Calculated properties

According to DFT-r2SCAN, tetragonal Br5 Cs2 I1 Ti1 [I4mm] (remark: doubtful) has an effective mass of electrons of 2.29 m_0. At the rVV10 level, a 2D slab of trigonal Ge1 I2 La2 [P3̄m1] (2 layers thick) shows an effective mass of electrons of 0.25 m_0. According to DFT (LDA), monoclinic F14 In6 Se1 Te1 [Cm] has an effective mass of electrons of 0.62 m_0. According to BEEF-vdW, Li2Al2SeS3 [C2] has an effective mass of electrons of 0.44 m_0. At the MS-B86bl level, monoclinic Cl4 Mg4 Se1 Te1 [C2/m] shows an effective mass of electrons of 0.45 m_0. According to DFT-r2SCAN, orthorhombic Cd1 Se3 Te2 Zn4 [Imm2] has an effective mass of electrons of 0.12 m_0. At the DFT-r2SCAN level, a 2D slab of monoclinic Hf1 S6 Sn1 Ti1 [Cm] (1-layer slab) shows an effective mass of electrons of 0.59 m_0. At the rVV10 level, a 2D slab of monoclinic Hf1 S3 Se1 Zr1 [C2/m] (1-layer slab) shows an effective mass of electrons of 0.39 m_0. At the r²SCAN+rVV10 level, triclinic As4 B2 Ga1 In1 [P1] shows an effective mass of electrons of 0.21 m_0. At the DFT-r2SCAN level, monoclinic Ge1 O5 Sn1 Zn1 [C2/c] shows an effective mass of electrons of 0.28 m_0. According to r²SCAN+D3(BJ), monoclinic Hf1 Pt2 Se10 Zr2 [C2/m] has an effective mass of electrons of 0.53 m_0. According to DFT-PBEsol, Cs2RbTaS2Se2 [Fmm2] has an effective mass of electrons of 0.90 m_0. According to DFT-PBEsol, tetragonal Ba1 Se4 Ti1 Zn1 [P4/nbm] has an effective mass of electrons of 1.13 m_0. According to SG4, monoclinic Ca1 Pb4 Se3 Te2 [Cm] (remark: doubtful) has an effective mass of electrons of 0.19 m_0. According to DFT-PBEsol, monoclinic As1 O8 Sb1 Sr1 Zr1 [Cm] has an effective mass of electrons of 0.61 m_0. At the r²SCAN+D3(BJ) level, triclinic Sb2 Se1 Te2 [P1̄] (remark: doubtful: the gap is so narrow that the bands may be inverted) shows an effective mass of electrons of 0.12 m_0. At the mTASK level, orthorhombic Se5 Sr2 Te1 [Cmm2] shows an effective mass of electrons of 0.61 m_0. According to WC, monoclinic Al1 Ga1 S2 Se1 [Cc] has an effective mass of electrons of 0.30 m_0. According to SOGGA, monoclinic Al2 As3 In1 [Cc] has an effective mass of electrons of 0.07 m_0. According to DFT-PBEsol, BaPbZr2O6 [Fm-3m] has an effective mass of electrons of 0.37 m_0. According to r²SCAN+D4, orthorhombic Rb₂SbF₅ (rubidium pentafluoroantimonate) [Cmcm] has an effective mass of electrons of 1.06 m_0. According to WC, monoclinic Ge1 Mg1 O4 Zn1 [Cm] has an effective mass of electrons of 0.28 m_0. At the mTASK level, monoclinic Be1 Cd1 Mg1 Se3 [Cc] shows an effective mass of electrons of 0.27 m_0. At the HSE06+D3(BJ) level, a 2D slab of monoclinic Hf3 S2 Se8 Zr2 [Cm] (1-layer slab) (remark: doubtful) shows an effective mass of electrons of 0.42 m_0. At the HISS level, a 2D slab of monoclinic In2 Se1 Te1 [Cm] (1-layer slab) shows an effective mass of electrons of 0.30 m_0. According to DFT-r2SCAN, Li2AgPSe4 [I-42m] (remark: doubtful) has an effective mass of electrons of 0.50 m_0. At the rVV10 level, a 2D slab of orthorhombic I1 S1 Y1 [Pmmn] (1-layer slab) shows an effective mass of electrons of 0.55 m_0. At the DFT-r2SCAN level, monoclinic Cd2 Mn1 Nb1 O6 [C2] (remark: not the ground state; doubtful) shows an effective mass of electrons of 0.79 m_0. According to DFT-HSE06, monoclinic O5 S1 Sn1 [C2/c] has an effective mass of electrons of 0.58 m_0. According to MS0, trigonal Pb6 Se5 Te1 [P3̄m1] (remark: doubtful) has an effective mass of electrons of 0.14 m_0. At the DFT-r2SCAN level, hexagonal Ba4 F14 Zn3 [P6̄2m] shows an effective mass of electrons of 0.58 m_0. At the r²SCAN+rVV10 level, Pb2FeTaO6 [I4/m] (remark: not the ground state; doubtful) shows an effective mass of electrons of 0.96 m_0.